Computed values

compound; space group; functional; calculated band gap [eV]
KMo2N2F5; I4/mmm, #139; r²SCAN+rVV10; 2.16